crystal	symmetry	case	functional	remark	result
β-HgS	F-43m	V substituting for Hg, 1 in 27	optPBE-vdW	doubtful: the moment doesn't fit the electron count, so bands are partly filled on this k-mesh	computed ε(lowest unoccupied) − ε(highest occupied) 0.000 eV
orthorhombic MgVO3	#63	aluminum-for-magnesium substitution, 1 of 6 replaced	r2SCAN+D3(BJ)-ATM	-	net spin magnetisation per cell 7 Bohr magnetons; maximum local spin moment 1.416 Bohr magnetons
cubic Fe11Si5	#221	indium-for-iron substitution (next to 3 Fe and 5 Si), doped with 9.09% indium	r2SCAN	-	density of states within about 0.4 eV of the Fermi energy 0.561 states/eV per atom; electron spin polarization in an energy window around EF -36.21 %; net spin magnetisation per cell 21.56 Bohr magnetons; maximum local spin moment 2.807 Bohr magnetons
Li4ZnN2	R-3m	neutral N vacancy, 28-atom cell, from the pure elements	SevenNet-l3i5 (machine-learned potential)	-	E_form 1.67 eV
KLi2F3	I4/mmm	(100) surface, 5.6 Å film	r2SCAN	-	specific surface energy 0.51 J/m^2
Ca2Au4Ga3Sn	C222	Zn substituting for Au (site 3 of 3), 1 in 12	HSE12	-	density of states within about 0.4 eV of the Fermi energy 0.312 states/eV per atom
rhombohedral Cd2Zn3S2Se3	#160	-	BEEF-vdW	-	directionally averaged hole effective mass (harmonic mean) 0.340 m_0
TiMnRuAl	F-43m	-	PBEsol+SOC	-	computed energy band gap 0.00 eV